Computed values

vdW-DF-C09 run on GaSF in #156 finished: volume = 19 Å³ per atom
PBEsol run on YPt in #194 finished: lowest optical phonon at the zone centre (negative if imaginary) = 105.0 cm⁻¹
r2SCAN+rVV10 run on Ir2CuZn in P4mm, -1.5% uniaxial strain along [100] finished: density of states within about 0.2 eV of the Fermi level = 0.634 states/eV per atom, mean Fermi velocity = 3.927 10⁵ m/s, energy relative to the unstrained cell = 2.799 meV/atom, uniaxial stress, positive in tension = -4.636 GPa
r²SCAN run on InGaNAs in #160, -2% (0001) biaxial strain (remark: doubtful) finished: energy relative to the unstrained cell = 8.677 meV/atom
PBEsol run on Fe6CoNi2Si3 in Imm2 finished: formation energy = -0.4 eV per atom
HSE06 run on KCuCl2 in R-3m, +1% biaxial strain in the (0001) plane finished: theoretical band gap = 4.8 eV
HSE06 run on TiFe2Si in Fm-3m finished: formation energy = -0.3 eV per atom
MACE-MPA-0 (machine-learned potential) run on Ba2Bi2O5 in #46 finished: lowest optical phonon at the zone centre (negative if imaginary) = -62.68 cm⁻¹
PBEsol run on MgPb3S2Se2 in #166 (remark: doubtful: the gap is so narrow that the bands may be crossed or inverted) finished: theoretical band gap = 0.1 eV
r²SCAN run on LiMoOsAl in #216 finished: lattice constant a = 6.039 Å, density = 9.655 g/cm³, mean distance to the nearest neighbour = 2.615 Å, shortest distance from Li to its first shell of neighbours = 2.615 Å, longest distance from Li to its first shell of neighbours = 2.615 Å
PBEsol run on HfZrTi2As2 in #107 finished: volume = 17 Å³ per atom
r²SCAN run on TaV3In2C2 in P3m1 finished: resistivity from phonons at 300 K (in the basal plane) = 32.53 μΩ cm, resistivity from phonons at 300 K (along c) = 67.28 μΩ cm, electron-phonon coupling constant λ = 0.593, electrons' mean free path at 300 K = 4.160 nm
PET-MAD-S 1.6 (machine-learned potential) run on Mg2AgSb in #225 (remark: without LO-TO splitting) finished: highest zone-center phonon frequency = 195 cm⁻¹
OFR2 run on MoCrB2 in Amm2 finished: formation energy = -0.5 eV per atom
LDA run on SnIn4Te7 in P-3m1 finished: elastic constant C33 = 44.00 GPa, elastic constant C44 = 12.63 GPa, Poisson's ratio (Hill average) = 0.335
PBEsol run on TiF4 in #43 finished: volume = 13 Å³ per atom